First-principles data

Task: estimate the B2GP-PLYP-D3(BJ)//ωB97X-D3(BJ) result for the gas-phase dissociative ionization e⁻ + WEtCl5 → WEtCl4 + Cl⁺ + 2 e⁻ (remark: not checked against measurements).
Answer: thermochemical threshold E_th(0 K) 14.99 eV